When tetragonal PbNi2V2O8 (space group I4_1cd) is calculated with r²SCAN+U, the largest atomic moment is 1.68 μB, the magnetisation is 0.00 T and the lead of parallel spins over the best other order is -14 meV per magnetic atom.
When tetragonal Gd2CuO4 (space group I4/mmm) is calculated with r2SCAN, the largest atomic moment is 6.85 μB, the magnetisation is 0.00 T and the lead of parallel spins over the best other order is -27 meV per magnetic atom.